{"compound": "Na4Al3Si3O12(BH4)", "space_group": "P-43n", "method": "r2SCAN", "bulk modulus K [GPa]": 56}
{"compound": "RhGa4Al", "space_group": "I4/mcm", "method": "r2SCAN", "shear modulus of elasticity [GPa]": 31.9, "Young's modulus of elasticity [GPa]": 86.7, "Poisson's ratio σ": 0.36, "density [g/cm^3]": 6.87, "incompressibility K [GPa]": 99.0, "elastic anisotropy (universal index)": 2.2}